We ran rVV10 on Nb2Re2S7Te (Pm) and found that its reciprocal of the direction-averaged inverse hole effective mass is 1.075 mₑ, its Voigt–Reuss–Hill shear modulus is 31.87 GPa, its VRH-averaged elastic modulus E is 79.56 GPa and its Poisson's ratio (Voigt–Reuss–Hill average) is 0.248.

When langasite-type Sr$_3$Fe$_3$Si$_2$NbO$_{14}$ (parallel spin configuration) is calculated with DFT-HSE06, the calculated bandgap is 3.68 eV.

When Pd$_8$Cr (I4/mmm) (↑↓↑↓ spin stacking of (101) planes) is calculated with rVV10, the density of states N(E) averaged over approximately E$_F$ ± 0.4 eV is 1.322 states/eV per atom and the highest spin magnetic moment among all atomic sites is 2.572 μ_B.

When BiSb$_3$As$_4$Te$_4$ (Cm) is calculated with rev-vdW-DF2, the ΔH$_f$ is 0.02 eV/atom.

When Mo$_2$WS$_2$Se$_2$Te$_2$ (P3m1) ((0001)-plane biaxial strain: -3%) is calculated with rVV10, the energy relative to the unstrained structure is 26.65 meV/atom and the avg. in-plane stress (+ = tension) is -6.511 GPa.

When W$_3$S$_2$Se$_4$ (P3m1) (uniaxially strained by +1% along [11$\bar{2}$0]) is calculated with sX-LDA, the calculated minimum vertical band gap is 1.009 eV.

We ran TASK on Sc2MnTeO8 (Cmmm) (no spin) and found that its optical reflectance for 589 nm light is 24.93 %, its n(589 nm) is 2.953, its k (589 nm) is 0.332, its n(193 nm) is 2.016 and its k (193 nm) is 0.736.

We ran DFT-HSE06 on ZnLiPtPd (I4/mmm) and found that its ΔH$_f$ is -0.68 eV/atom.

We ran rVV10 on Sn$_2$NbTe$_6$ (C2/m) and found that its calculated bandgap is 0.00 eV.

When wolframite-type MoNiO$_4$ ((001)-plane biaxial strain: -3%) is calculated with DFT-r2SCAN, the net spin moment is 0.33 Bohr magnetons per atom.

We ran evGW0@r2SCAN on C$_{14}$H$_{14}$Cl$_2$N$_2$OZn (P$\bar{1}$) and found that its calculated bandgap is 4.29 eV.

When FeCo3 (Pmmn) (at 7.5 GPa) is calculated with MEAM (force field), the volume per atom is 11.0 Å^3/atom.

When Sn3Zn2Te5 (R-3m) (at 4 GPa) is calculated with DFT-r2SCAN, the calculated bandgap is 0.00 eV.

When K2CuAuF6 (I4/mmm) is calculated with DFT-PBEsol, the n(589 nm) is 0.716, the k (589 nm) is 0.976, the n(193 nm) is 1.497 and the k (193 nm) is 0.316.

We ran PBEsol+DMFT on AlTi$_2$N MAX phase and found that its long-time d-shell moment in the paramagnet (maximum over sites) is 0.055 μ_B, its maximum instantaneous local moment of a d shell is 1.552 μ_B and its ratio of the quasiparticle effective mass to the band mass is 1.168.

When GaVS$_2$ (R$\bar{3}$m) is calculated with PBEsol+DMFT, the long-time d-shell moment in the paramagnet (maximum over sites) is 0.387 μ_B, the maximum instantaneous local moment of a d shell is 1.885 μ_B and the ratio of the quasiparticle effective mass to the band mass is 1.343.